First-principles data

[TASK] interstitial H near the interface of amorphous Al2O3 on ZnO(11-20), 1.9 Å into the amorphous Al2O3 from interface 1, bonded to 1 O at charge +1, bonded to 1 Al at charge -1 (remark: one site in one model; a metastable level in HSE06; the same calculation in HSE06 missed its lab check): energy of the 0/-1 transition level relative to the valence-band edge of ZnO = 0.62 eV